Calculated properties

| formula | space group | functional | result |
|---|---|---|---|
| calcium zinc germanide Ca₃Zn₄Ge₄ | #71 | DFT (r2SCAN) | unscreened intraband plasma energy 3.43 eV; smallest eigenvalue of the unscreened plasma frequency tensor 1.42 eV; first (lowest) plasmon energy 13.75 eV; fraction of incident sunlight absorbed by an opaque specimen 53 %; luminous transmittance T_lum for a 10 nm thin film 22 %; width of the energy range where the principal components of Re ε differ in sign 0.28 eV |
| YMg2Pt4Al | R-3m | DFT (r2SCAN) | unscreened intraband plasma energy 5.44 eV; smallest eigenvalue of the unscreened plasma frequency tensor 4.49 eV; first (lowest) plasmon energy 15.06 eV; plasmonic figure of merit −ε′/ε″ at 633 nm 0.93; fraction of incident sunlight absorbed by an opaque specimen 30 %; luminous transmittance T_lum for a 10 nm thin film 31 % |
| yttrium hafnium copper silicide YHf₂Cu₄Si₄ | #71 | DFT (r2SCAN) | unscreened intraband plasma energy 3.28 eV; smallest eigenvalue of the unscreened plasma frequency tensor 2.71 eV; first (lowest) plasmon energy 17.11 eV; fraction of incident sunlight absorbed by an opaque specimen 49 %; luminous transmittance T_lum for a 10 nm thin film 21 %; width of the energy range where the principal components of Re ε differ in sign 0.00 eV |
| Mg₄Zn₅ intermetallic | #139 | DFT (r2SCAN) | unscreened intraband plasma energy 7.80 eV; smallest eigenvalue of the unscreened plasma frequency tensor 7.54 eV; first (lowest) plasmon energy 11.76 eV; plasmonic figure of merit −ε′/ε″ at 633 nm 1.6; fraction of incident sunlight absorbed by an opaque specimen 13 %; luminous transmittance T_lum for a 10 nm thin film 16 % |